Simulation summary

crystal & case & method & remark & result \\
\hline
SiMe3(OMe) adsorbed on β-Si3N4(0001) with 6.0 NH2 and 6.0 NH per nm² & 0.67 intact molecules per nm² & RPA@PBEsol//r2SCAN+rVV10 & not checked against measurements & adsorption energy (negative if bound) -0.33 eV \\
SiMe3(NMe2) adsorbed on bare rutile TiO2(110) & 0.87 intact molecules per nm² & r2SCAN+rVV10 & not checked against measurements; depends on the slab's thickness & adsorption energy (negative if bound) -1.17 eV \\
SiMe3(NMe2) adsorbed on amorphous Al2O3 with 7.2 OH per nm² & 0.90 intact molecules per nm² & RPA+rSE@PBEsol//r2SCAN+rVV10 & not checked against measurements; one small patch, and a learned potential made the glass; the surface is metastable, as it has a lower form & adsorption energy (negative if bound) -1.20 eV \\
adsorbed WF$_{6}$ on alpha-quartz SiO$_{2}$(0001), 9.7 geminal SiOH/nm² & 0.70 intact molecules per nm² & HSE06-D3//r2SCAN+rVV10 & the same calculation in r2SCAN+rVV10 missed its lab check & adsorption energy (negative if bound) -0.33 eV \\
InMe3 adsorbed on Si(100)-(2×1), with one Cl on each dimer atom & coverage 0.85 per nm², intact & HSE06-D3//r2SCAN+rVV10 & not checked against measurements; at best metastable, as a reacted form is lower in r2SCAN+rVV10 & adsorption energy (negative if bound) -0.47 eV \\
O$_{3}$ bound to hydroxylated monoclinic HfO$_{2}$($\bar{1}$11), areal OH densities: terminal 2.3/nm², bridging 2.3/nm² & 0.76 intact molecules per nm² & r2SCAN+rVV10 & not checked against measurements & adsorption energy (negative if bound) -0.97 eV \\
MgCp2 adsorbed on fluorinated monoclinic ZrO2(-111), with 18.0 F per nm² & 0.75 intact molecules per nm² & rev-vdW-DF2//r2SCAN+rVV10 & not checked against measurements; partly dissociated, with a bond stretched by over 18%; the surface is metastable, as it has a lower form; a bond of the surface opens & adsorption energy (negative if bound) -0.74 eV \\
BH3 adsorbed on Ru(0001) & - & RPBE//rev-vdW-DF2 & the same calculation in rev-vdW-DF2 missed its lab check & adsorption energy E$_{ads}$ (negative = bound) -2.37 eV \\
4-hydroxypent-3-en-2-one adsorbed on the bare Cu(111) surface & 1.14 intact molecules per nm² & rev-vdW-DF2 & the same calculation in r2SCAN+rVV10 missed its lab check & adsorption energy (negative if bound) -0.58 eV \\
HCl adsorbed on Si-terminated tetragonal MoSi2(112) precovered with 3.2 CH per nm² & lateral cell area: 1.24 nm² & RPBE//rev-vdW-DF2 & the same calculation in rev-vdW-DF2 missed its lab check on clean surfaces & adsorption energy E$_{ads}$ (negative = bound) 0.01 eV; E$_{ads}$ − E$_{ads}$(clean surface), positive if weaker 0.00 eV \\
Rh(CH$_{2}$CHCH$_{2}$)$_{3}$ on H-precovered Rh(111) (5.1 H/nm²) & lateral cell area: 1.57 nm² & RPBE//rev-vdW-DF2 & the same calculation in rev-vdW-DF2 missed its lab check on clean surfaces & adsorption energy E$_{ads}$ (negative = bound) 0.22 eV \\
WCl$_{5}$ adsorption complex on an isolated two-dimensional MoS$_{2}$ single layer & 0.72 intact molecules per nm² & rev-vdW-DF2//r2SCAN+rVV10 & not checked against measurements & adsorption energy (negative if bound) -0.45 eV \\
Ta(NMe2)5 adsorbed on θ-TaN(0001), with a full layer of NH in the places of the next N & 1.12 intact molecules per nm² & rev-vdW-DF2 & not checked against measurements; an idealized termination & adsorption energy (negative if bound) -0.87 eV \\
MoO$_{2}$Cl$_{2}$-adsorbed hydroxylated wurtzite ZnO(0001) slab with 5.6 bridging OH/nm² & 0.92 intact molecules per nm² & HSE06-D3//r2SCAN+rVV10 & not checked against measurements; partly dissociated, with a bond stretched by over 18%; the slab has an unscreened polarization field; a bond of the surface opens & adsorption energy (negative if bound) -3.92 eV \\
atomic H adsorbed on TiN(111), with a full layer of NH in the places of the next N & coverage of 1.08 × 10¹⁴ cm⁻² & RPA@PBEsol//r2SCAN+rVV10 & not checked against measurements; an idealized termination & adsorption energy (negative if bound) -2.20 eV \\
W(CO)$_{6}$ on O-precovered Ir(111) (quarter monolayer, fcc hollows, 2×2 periodicity) & 0.98 intact molecules per nm² & rev-vdW-DF2 & not checked against measurements; at best metastable, as a reacted form is lower in r2SCAN+rVV10 & adsorption energy (negative if bound) -0.56 eV \\
AlBr$_{2}$Cl on Al-terminated Al$_{3}$Ti(110) & - & r2SCAN+rVV10//rev-vdW-DF2 & the same calculation in rev-vdW-DF2 missed its lab check & adsorption energy E$_{ads}$ (negative = bound) -2.23 eV; formation energy relative to Al(s), HBr(g), HCl(g) and H$_{2}$(g) -5.35 eV \\
HCl adsorbate on bixbyite In$_{2}$O$_{3}$(111) bearing 3.4 bridging F per nm² from fluorination & 0.56 intact molecules per nm² & RPBE-D3//r2SCAN+rVV10 & not checked against measurements; at best metastable, as a reacted form is lower in r2SCAN+rVV10 & adsorption energy (negative if bound) -0.10 eV \\
Zr(NMe2)4 adsorbed on a free sheet of graphene & 0.77 intact molecules per nm² & RPBE-D3//r2SCAN+rVV10 & not checked against measurements & adsorption energy (negative if bound) -0.69 eV \\
cyclo[C(CHCH2)CHCHCHCHCH] adsorbed on Mo(321) & - & rev-vdW-DF2 & this method missed its lab check & adsorption energy E$_{ads}$ (negative = bound) -3.92 eV; ΔE$_{form}$ (ref. CH$_{4}$(g) and H$_{2}$(g)) 4.98 eV \\
Ti(NMe2)4 adsorbed on bare NiAl(110) & 1.08 intact molecules per nm² & r2SCAN+rVV10 & this method missed its lab check & adsorption energy (negative if bound) -1.77 eV \\
Hf(NMe2)4 adsorbed on hydroxylated hexagonal La2O3(0001), with 10.0 OH per nm² & coverage 0.83 per nm², intact & HSE06-D3//r2SCAN+rVV10 & not checked against measurements; one of several forms of this termination; the surface is metastable, as it has a lower form & adsorption energy (negative if bound) -2.35 eV \\
C2H5SH adsorbed on the clean GaN(10$\bar{1}$0) surface & 1.01 intact molecules per nm² & r2SCAN+rVV10 & not checked against measurements; at best metastable, as a reacted form is lower in r2SCAN+rVV10 & adsorption energy (negative if bound) -1.31 eV \\
Al(C2H5)2Cl adsorbed on Al-terminated Al3Ta(110) & - & r2SCAN+rVV10//rev-vdW-DF2 & the same calculation in rev-vdW-DF2 missed its lab check; some starts fell apart, so it may be short-lived & adsorption energy E$_{ads}$ (negative = bound) -1.86 eV; formation energy relative to Al(s), CH$_{4}$(g), HCl(g) and H$_{2}$(g) 0.15 eV \\
adsorbed AlFI$_{2}$ on the Al-terminated γ-TiAl(110) surface & - & optB88-vdW//rev-vdW-DF2 & the same calculation in rev-vdW-DF2 missed its lab check; some starts fell apart, so it may be short-lived & adsorption energy E$_{ads}$ (negative = bound) -2.35 eV; formation energy relative to Al(s), HF(g), HI(g) and H$_{2}$(g) -5.66 eV \\
H2S adsorbed on Si0.5Ge0.5(100)-(2×1), with one H on each dimer atom & coverage 0.82 per nm², intact & rev-vdW-DF2//r2SCAN+rVV10 & not checked against measurements; one random arrangement of the alloy & adsorption energy (negative if bound) -0.21 eV \\
SiH2Cl2 adsorbed on Ni-terminated δ-Ni2Si(100) (axes b < a < c) precovered with 2.9 PF3 per nm² & lateral cell area: 1.05 nm² & optB88-vdW//rev-vdW-DF2 & the same calculation in rev-vdW-DF2 missed its lab check on clean surfaces; the layer rearranges into a higher form than its reference, and a lower one may exist; it may split as it lands & adsorption energy E$_{ads}$ (negative = bound) -1.48 eV; E$_{ads}$ − E$_{ads}$(clean surface), positive if weaker 0.25 eV \\
imidazole adsorbed on W(110), with half a layer of O in threefold hollows (2×1) & coverage 0.88 per nm², intact & vdW-DF2 & not checked against measurements; at best metastable, as a reacted form is lower in r2SCAN+rVV10 & adsorption energy (negative if bound) -1.05 eV \\
B$_{2}$H$_{6}$ on the bare (001) surface of TiSi$_{2}$ in the C54 structure & 0.64 intact molecules per nm² & optB88-vdW & not checked against measurements; the thin slab distorts; the surface is metastable, as it has a lower form; at best metastable, as a reacted form is lower in r2SCAN+rVV10 & adsorption energy (negative if bound) -0.67 eV \\
F adatom on clean TaC(100) & coverage of 0.78 × 10¹⁴ cm⁻² & rev-vdW-DF2 & the same calculation in r2SCAN+rVV10 missed its lab check & adsorption energy (negative if bound) -5.49 eV; adsorption energy relative to ½ F$_{2}$ -4.30 eV \\
H2O adsorbed on 4H-SiC(0001), with one OH on each top Si atom & coverage 1.02 per nm², intact & rev-vdW-DF2//r2SCAN+rVV10 & not checked against measurements; an idealized termination & adsorption energy (negative if bound) -0.43 eV \\
SiHBr3 adsorbed on Si-terminated NbSi2(10-12) & - & r2SCAN+rVV10//rev-vdW-DF2 & the same calculation in rev-vdW-DF2 missed its lab check; some starts fell apart, so it may be short-lived & adsorption energy E$_{ads}$ (negative = bound) -0.46 eV; E$_{f}$ [HBr(g)/SiH$_{4}$(g)/H$_{2}$(g) reference] -2.87 eV \\